* wurtzite-stannite Cu₂HgSiSe₄, iron on the mercury site (Fe_Hg), 1-in-4 replacement: r2SCAN meta-GGA lattice parameter a 7.973 Å, b 6.787 Å, c-axis lattice parameter 6.555 Å, average distance from the impurity site to the 4 nearest atoms 2.488 Å, relative change in volume per atom -1.595 %
* MnFeAl2 (space group I-4m2), (100) surface, 3.6 Å film: DFT (PBEsol) calculated electronic band gap 0.00 eV
* SnSb2Te4 (space group R-3m), Cu substituting for Sn, 1 in 4: rVV10 calculated largest gap near E_F 0.340 eV, calculated ε(lowest unoccupied) − ε(highest occupied) 0.000 eV
* HfNbAg intermetallic (space group P4/nmm), (100) surface plane, film 6.8 angstroms in thickness: MACE-MPA-0 (machine-learned potential) surface energy per unit area 1.67 J/m^2
* Ta5V2C7 (space group R-3m): r²SCAN+SOC enthalpy of formation -0.67 eV atom⁻¹
* zinc oxide ZnO (space group P3m1), neutral missing oxygen atom (v_O) (site 2 of 5), 30-atom supercell: DD-RSH-CAM calculated largest gap near E_F 3.100 eV, calculated ε(lowest unoccupied) − ε(highest occupied) 3.100 eV; vs measured: undoped ZnO (P63mc): band gap 3.34 eV
* zirconium iron antimonide ZrFeSb (space group P6₃mc), (112̄0) surface plane, film 10.8 angstroms in thickness: r²SCAN+rVV10 magnetic moment per atom 0.59 Bohr magnetons per atom
* titanium iron carbide TiFe₃C (space group Pm3̄m), tungsten on the titanium site (W_Ti), 1-in-8 replacement: r²SCAN+rVV10 electronic DOS in a window of about ±0.4 eV centered on the Fermi energy 0.560 states/eV per atom
* gallium aluminum phosphide GaAlP₂ (space group C2), indium on the gallium site (In_Ga) (site 3 of 3), 1-in-9 replacement: r2SCAN meta-GGA ΔE_sub 0.45 eV
* MoIrCo₃Ni₃ intermetallic (space group P4̄m2), neutral missing molybdenum atom (v_Mo), pure-element reservoirs, 32-atom supercell: DFT (PBEsol) formation energy 1.89 eV
* indium aluminum phosphide InAlP₂ (space group Aem2), neutral missing phosphorus atom (v_P) (next to 2 Al and 2 In), pure-element reservoirs, 32-atom supercell: DFT (PBEsol) formation energy 3.13 eV
* MgIn₂Po₄ (space group I4̄2m), (101) surface plane, film 17.1 angstroms in thickness: r2SCAN meta-GGA electron affinity χ 4.45 eV
* ZrS3 (space group P21/m), Ge substituting for S (site 2 of 3), 1 in 24: HSE06+D3(BJ) (remark: doubtful: it includes the strain energy of another functional's geometry) ΔE_sub 2.91 eV
* Ge₂PN₃ (space group P2₁): DFT (PBEsol) harmonic mean of the directional hole effective masses 0.525 m₀
* ScBi₂Se₃SCl (space group Cm): DFT-LDA (remark: doubtful: it includes the strain energy of another functional's geometry) enthalpy of formation -1.04 eV atom⁻¹
* Ga₃As₂Sb (space group Cmc2₁), (110) surface plane, film 12.1 angstroms in thickness: r2SCAN meta-GGA electron affinity χ 3.83 eV